Simulation summary

r²SCAN run on Ba3CaSn2 (Ibam) finished: enthalpy of formation = -0.74 eV/atom